Calculated properties

Q: What does DFT-HSE06 give for Ir incorporated on the Al sublattice in wurtzite AlN (charge 0, spin 1, about C3v symmetry, nucleus: Al with 4 N at 1.88 to 1.91 Å, 3.21 Å from the atom with the most spin, mean of 3 alike) (remark: the isotropic part lacks core polarization)?
A: The ²⁷Al principal hyperfine constant Aii (smallest in magnitude) is 4.97 MHz, the intermediate-magnitude principal value of the ²⁷Al hyperfine tensor is 5.27 MHz and the largest-magnitude principal value of the ²⁷Al hyperfine tensor is 6.82 MHz.